DFT results

rSCAN predicts that InN₂Sc (P-4m2) (+1% biaxial strain in (001), no Poisson relaxation) has a hole mass (harmonic mean over directions) of 1.168 m_e, an energy relative to the unstrained cell of 2.534 meV/atom and a mean in-plane stress, positive in tension of 3.063 GPa.
DFT-LDA predicts that cubic CeO₂ (at p = 2.5 GPa) has a hole mass (harmonic mean over directions) of 1.290 m_e.